First-principles data

LAK on r2SCAN+rVV10 geometries gives P3̅m1 HfS2 with As at 6.2×10²⁰ cm⁻³ on 2.08% of S sites (layered bulk, periodic dopants (q = 0), undoped r2SCAN+rVV10 cell, w/o SOC) (remark: not checked against measurements; the valence band edge is ill-defined) a mean energy of the majority-spin As p level in the valence band (above the valence band edge) of -0.10 eV, a bottom of the majority-spin As p level in the valence band (above the valence band edge) of -0.31 eV, a top of the majority-spin As p level in the valence band (above the valence band edge) of -0.020 eV, a filling of the majority-spin As p level in the valence band of 100 % and a share on As of the majority-spin As p level in the valence band of 27 %.
r2SCAN ΔSCF on r2SCAN+rVV10 geometries predicts that an N atom (bonded to 2 C, and to Hf of the surface) of intact adsorbed pyridine on hydroxylated monoclinic HfO2(-111), with 2.3 terminal OH, 2.3 bridging OH and 2.3 H2O per nm² (coverage 0.76 per nm²) (remark: its lab check passed, but had no case like this) has a binding energy E_b of the nitrogen 1s level with respect to the vacuum level of the surface without adsorbates (calibrated to one measured line) of 404.91 eV.